Simulation summary

When an O vacancy near the interface of amorphous Al2O3 on amorphous SiO2 (2.6 Å into the amorphous Al2O3 from interface 1) is calculated with DFT-HSE06 (remark: one site in one model; shallow levels aren't counted; includes a wider rearrangement of the stack; a lower structure may be missing), the stable charge state at the a-Al2O3 VBM is 2 e and the stable charge state with the Fermi level at the conduction band minimum of a-Al2O3 is -2 e.